DFT results

HSE06 on r2SCAN geometries run on a-InGaZnO4 at a low density of 5.53 g/cm³, O atom (bonded to 2 Ga and 1 Zn at 1.83 to 1.97 Å), sample 2, generated by quenching, no defect introduced (remark: such values missed their lab check; a learned potential made the glass) finished: NQCC C_Q for ¹⁷O = 5.77 MHz